Crystal; Symmetry; Method; Calculated E_gap [eV]
NiRhF7; Imma; r²SCAN+U; 0.0